{"compound": "gaseous Sn(vinyl)", "system": "name: vinyltin", "method": "ωB97M-V without VV10//ωB97X-D3(BJ)", "μ [D]": 0.53}
{"compound": "monoclinic HfO₂", "space_group": "#14", "system": "C_O-Ca_Hf pair, charge +2, at a 3-fold site of O, C1 symmetry, atom: the defect's C, with 2 O, 3 Hf and 1 Ca as neighbours", "method": "r2SCAN meta-GGA", "ω_E (stiffest axis, all other atoms clamped) [cm^-1]": 1065, "single-atom vibrational frequency along the axis of intermediate stiffness with all other atoms frozen [cm^-1]": 943, "Einstein wavenumber along the softest principal axis (all other atoms fixed) [cm^-1]": 451}
{"compound": "Zn at the Σ13 (510) symmetric tilt grain boundary about [001] in bcc Mo", "system": "most stable site, solute coverage of 1 atom per 0.76 nm²", "method": "r2SCAN meta-GGA", "minimum Zn-Mo distance from the solute [Å]": 2.55, "Bader charge of the Zn solute [e]": -0.33, "Voronoi polyhedral volume of the Zn solute atom [Å^3]": 15.6}
{"compound": "non-polar orthorhombic (Pbcn) HfO2 with Al on 6.25% of the cation sites and compensating vacancies on 1.56% of the O sites", "system": "stress-free, one quasi-random Hf30Al2O63 cell", "method": "DFT (PBEsol)", "remark": "not checked against measurements", "pseudocubic lattice parameter, shortest axis [Å]": 4.894, "b_pc (a_pc ≤ b_pc ≤ c_pc) [Å]": 5.170, "pseudocubic long-axis length [Å]": 5.663}